LAK on r2SCAN+rVV10 geometries run on 2H-MoSe2:Ge (P63/mmc, [Ge] = 6.7×10²⁰ cm⁻³, 2.08% of Se sites), layered bulk, neutral dopants in a periodic supercell, undoped r2SCAN+rVV10 lattice parameters, without SOC (remark: not checked against measurements; one dopant per cell can't show mixed charge states) finished: number of free carriers per dopant in the host's bands = 0.00
r²SCAN run on charge-compensated Sr-doped tetragonal Hf0.5Zr0.5O2 (P42/nmc) with Sr on 3.12% of cation sites and vacancies on 1.56% of O sites, in-plane lattice fixed to the polar phase's (001) plane at -2% biaxial strain, most stable orientation of this phase, one Zr16Hf15SrO63 special quasirandom structure (remark: the same calculation in r2SCAN+rVV10 missed its lab check; the tetragonal cell has distorted in this method) finished: energy relative to the polar Pca21 film = 32.7 meV per formula unit
PBEsol ΔSCF on r2SCAN geometries run on m-HfO2, point defect Os_Hf, charge -2, atom: O with 3 Hf at 2.06 to 2.11 Å, 2.9 Å from the defect (remark: such values missed their lab check) finished: core-level O 1s binding-energy shift (relative to the same site in the perfect crystal) = -1.06 eV, core-level O 1s binding-energy shift (relative to the mean over O's sites in the perfect crystal) = -0.82 eV
RPBE ΔSCF on r2SCAN+rVV10 geometries run on clean (010) face of orthorhombic NiSi (Pnma, shortest axis b), surface Ni atom (bonded to 4 Si, and to I of the adsorbate; 0.2 Å above the adsorbate-free surface's top heavy atom; one of 2 alike) beside reacted HfI4 (split into HfI2 (on Ni and Si), I (on Ni) and I (on Si)), at a coverage of 0.89/nm² (remark: its lab check passed, but had no case like this; the thin slab distorts; the surface is metastable, as it has a lower form; other products may be lower) finished: core-level Ni 2p3/2 binding-energy shift (relative to the substrate's own line) = -0.82 eV